First-principles data

Ca2RhPt3Si4 (C222), Ge substituting for Si (site 3 of 3), 1 in 12 | DFT (PBEsol) | density of states within about 0.4 eV of the Fermi level 0.385 states/eV per atom
SrPt3 (R-3m) | r2SCAN meta-GGA | density of states within about 0.4 eV of the Fermi level 0.545 states/eV per atom
Mo3Ge4Si2 (C2/m) | HSE06 hybrid DFT | density of states within about 0.4 eV of the Fermi level 0.088 states/eV per atom
trigonal NbW2MoTe8 (P3m1), neutral antisite molybdenum on the tungsten sublattice (site 1 of 2), 36-atom cell | OFR2 | density of states within about 0.4 eV of the Fermi level 0.324 states/eV per atom
Sc5Pd4Au (P4/mmm), neutral Pd vacancy (site 1 of 2), 40-atom cell | r²SCAN-L | density of states within about 0.4 eV of the Fermi level 0.747 states/eV per atom
CrCo8 (I4/mmm) | mBEEF | density of states within about 0.4 eV of the Fermi level 0.865 states/eV per atom | spin polarisation near the Fermi level -6.46 % | largest spin moment on one atom 2.583 μB
tetragonal W8Mo (I4/mmm), neutral interstitial nitrogen, 27-atom cell | rev-vdW-DF2 | density of states within about 0.4 eV of the Fermi level 0.567 states/eV per atom
tetragonal Ti2MoBi (P4/mmm) | optB86b-vdW | density of states within about 0.4 eV of the Fermi level 0.775 states/eV per atom
trigonal CoAl11 (P-3m1) | HSE06 hybrid DFT (remark: doubtful: the cell isn't fully relaxed) | density of states within about 0.4 eV of the Fermi level 0.342 states/eV per atom | spin polarisation near the Fermi level 2.68 % | largest spin moment on one atom 1.817 μB
hexagonal BaZnGa (P-6m2) | DFT (PBEsol) | density of states within about 0.4 eV of the Fermi level 0.844 states/eV per atom
MgTi2Rh3 (P4/mmm), neutral B interstitial, 24-atom cell | vdW-DF-cx | density of states within about 0.4 eV of the Fermi level 0.622 states/eV per atom
monoclinic Ti5ZnGa2 (C2/m) | DFT-LDA | density of states within about 0.4 eV of the Fermi level 0.989 states/eV per atom